{"formula": "C", "sg": "Fd-3m", "case": "O on C's site next to a vacancy of C, net spin 1 μB at charge +1 and 2 μB at charge 0", "xc": "DD-r2SCAN", "remark": "may be a broken-symmetry spin state", "ΔQ in the one-dimensional configuration coordinate diagram (+1/0) [amu^½ Å]": 0.36, "peak atomic displacement for the +1/0 charge-state pair [Å]": 0.05}
{"formula": "Mo₃Si", "sg": "Pm3̄n, #223", "case": "Ti diffusion via vacancies, Mo-substitutional, in a pair with V_Mo, rich limits at Δμi = 0 or zero vacancy formation energy, whichever is reached first, without other compounds", "xc": "RPBE on r2SCAN geometries", "remark": "the same calculation in r2SCAN missed its lab check; diffusion in real samples may be far faster", "activation energy of diffusion with equilibrium vacancies, Mo-rich [eV]": 5.01, "activation energy of diffusion with equilibrium vacancies, Si-rich [eV]": 4.60}
{"formula": "wurtzite AlN", "sg": "P63mc", "case": "Ge on Al's site next to Si on Al's site, charge -1, spin 1/2, about Cs symmetry, nucleus: N with 1 Si at 1.68 Å and 2 Al at 1.84 Å, 2.62 Å from the atom with the most spin", "xc": "HSE06", "remark": "this charge is never the stable one", "smallest-magnitude principal value of the ¹⁴N hyperfine tensor [MHz]": 29.1, "¹⁴N A-tensor eigenvalue of intermediate magnitude [MHz]": 29.1, "largest-magnitude principal value of the ¹⁴N hyperfine tensor [MHz]": 39.3, "core-polarization correction to the ¹⁴N Fermi-contact hyperfine coupling [MHz]": -2.90}
{"formula": "HfZrO4", "sg": "Pc", "case": "Ga on Hf's site next to Ta on Hf's site, polar orthorhombic phase, Hf and Zr in alternate (001) planes, charge +1, spin 1/2, about C1 symmetry, nucleus: Hf with 7 O at 2.03 to 2.37 Å, 2.37 Å from the atom with the most spin", "xc": "DD-PBE0 on HSE06 geometries", "remark": "a lower, rearranged state exists; the isotropic part lacks core polarization", "isotropic hyperfine coupling constant of ¹⁷⁷Hf [MHz]": -11.6, "dipolar ¹⁷⁷Hf hyperfine coupling constant T (A∥ = a_iso + 2T) [MHz]": 0.35}
{"formula": "bare rutile TiO₂(110)", "case": "ordered monolayer of the carboxylic acid C19H38O2 (R-COOH → RCOO* + H*, R = octadecyl, H* on a surface anion), Γ = 5.23 molecules nm⁻², 2/cell", "xc": "r2SCAN+rVV10 on rev-vdW-DF2 geometries", "remark": "not checked against measurements; sensitive to the slab's thickness; not every molecule is bonded to the surface; protons moved, so the layer isn't quite the equation's product", "reaction energy per molecule relative to the uncoated surface and gas-phase molecules (negative = favorable) [eV]": -2.92}
{"formula": "rhodium interstitial in amorphous TiO₂", "case": "averaged over the lowest-energy site in each cell", "xc": "PBEsol on r2SCAN geometries", "remark": "not checked against measurements; a learned potential made the glass", "E(1+/3+) - E_VBM [eV]": 1.68}
{"formula": "GaAs", "sg": "F4̄3m, #216", "case": "C on Ga's site at the As core of the perfect 60° dislocation, Burgers vector 1/2⟨110⟩, line along ⟨110⟩, glide plane (111), core structure: glide set, with a 5/7 ring and a single period, one defect per 16.0 Å of line", "xc": "HSE06 on r2SCAN geometries", "remark": "the same calculation in r2SCAN missed its lab check in Si; includes the potential of a charged line, which depends on the cell", "binding energy to the dislocation in charge state +1 (positive = attractive) [eV]": 1.40}
{"formula": "bare β-Ga2O3(010)", "case": "ordered monolayer of the alcohol C10H5F17O (R-OH → RO* + H*, R = 1H,1H,2H,2H-perfluorodecyl, H* on a surface anion), 2.91 molecules per nm², 2 per cell", "xc": "BEEF-vdW on rev-vdW-DF2 geometries", "remark": "not checked against measurements; the uncoated surface has a lower, rebuilt form", "reaction energy per molecule relative to the uncoated surface and gas-phase molecules (negative = favorable) [eV]": -2.51}
{"formula": "bare monoclinic HfO2(-111)", "case": "band of the C-H stretch of CH3 bonded to Si (one mode per cell) at the reacting site after the step SiMe2(NMe2)2 → SiMe2(NMe2)* + NMe2*, 1.3 nm² cell", "xc": "PBEsol", "remark": "not checked against measurements; the product may have lower forms; rough, from few k-points", "IR intensity per cell summed over both in-plane directions [km/mol]": 25}
{"formula": "GB diffusion of Ge in the Σ5 (210)[001] symmetric tilt GB of fcc Ir", "xc": "r²SCAN", "remark": "this method missed its lab check", "energy barrier for migration along [001] of the pair formed by Ge on an Ir site and an Ir vacancy [eV]": 1.57, "energy barrier for migration along [12̄0] of the pair formed by Ge on an Ir site and an Ir vacancy [eV]": 2.06, "Ge interstitial/interstitialcy migration energy, [001] direction [eV]": 1.27, "Ge interstitial/interstitialcy migration energy, [12̄0] direction [eV]": 2.22}
{"formula": "clean (101̄0) facet of wurtzite ZnO", "case": "band of the Zn-O stretch of O bonded to Mo and Zn (mixed with the Zn-O stretch of O bonded to Mo and three Zn; one mode per cell) at the reacting site after the step MoO2Cl2 → MoO2Cl* + Cl*, cell area 1.3 nm²", "xc": "r2SCAN+rVV10", "remark": "such values missed their lab check in r2SCAN+rVV10; the product may have lower forms", "harmonic normal-mode frequency [cm-1]": 459}
{"formula": "gas-phase proton-transfer reaction In(CH₃)₃ + CH₃SH → In(CH₃S)(CH₃)₂ + CH₄", "xc": "transition-state theory with Eckart tunneling on ωB97M-V//ωB97X-D3(BJ)", "remark": "this method missed its lab check on rates", "log₁₀[k∞(100 °C)/(cm³ molec⁻¹ s⁻¹)]": -20.7, "log₁₀[k∞(200 °C)/(cm³ molec⁻¹ s⁻¹)]": -19.5, "log₁₀[k∞(300 °C)/(cm³ molec⁻¹ s⁻¹)]": -18.6, "log₁₀[k∞(400 °C)/(cm³ molec⁻¹ s⁻¹)]": -18.0}
{"formula": "non-crystalline In-Ga oxide of metal composition In:Ga = 3:1", "case": "O atom (bonded to 3 In; 3.38 Å from the defect) at an O vacancy (charge 0; the missing O was bonded to 3 In and 1 Ga; nearest metals In at 1.8 Å, In at 2.0 Å, Ga at 2.1 Å, In at 2.7 Å and Ga at 3.7 Å)", "xc": "LAK on r2SCAN geometries", "remark": "such values missed their lab check; a learned potential made the glass; it may ionize in a larger cell", "C_Q (e²qQ/h) of ¹⁷O [MHz]": 4.05}
{"formula": "2H-MoSe2", "sg": "P63/mmc", "case": "interstitial Mn, with the pure elements as reservoirs", "xc": "r2SCAN+rVV10 with HSE06 band edges", "remark": "a lower state may be missing; not checked against measurements", "defect formation energy at mid-gap [eV]": 1.13, "stable charge state q at midgap EF [e]": 2}
{"formula": "ferroelectric orthorhombic ZrO₂", "case": "interstitial Co, dopant-favourable growth limit, μ_Co − μ_Co(elemental) = 0 eV", "xc": "r2SCAN with HSE06 band edges", "remark": "a lower state may be missing; not checked against measurements", "charge-state -2 formation energy (EF at the VB maximum) [eV]": 13.19, "charge-state -3 formation energy (EF at the VB maximum) [eV]": 18.03}
{"formula": "the gas-phase ligand exchange Cu(iPr-amd) + SiCl4 → CuCl + SiCl3N(C(CH3)(NCH(CH3)2))(CH(CH3)2)", "case": "iPr-amd: N,N'-diisopropylacetamidinate", "xc": "ωB97X-D3(BJ)", "interatomic distance R(Cu-Cl) of the newly created bond in the first product [Å]": 2.08, "Mayer bond order of the new Cu-Cl bond in the first product": 0.94, "q_Hirshfeld(Cu) in product 1 [e]": 0.42, "length of the newly formed Si–N bond in the second product [Å]": 1.79, "Mayer bond index for the Si-N bond formed in the second product": 1.63, "charge on the silicon centre in the second product by Hirshfeld partitioning [e]": 0.36}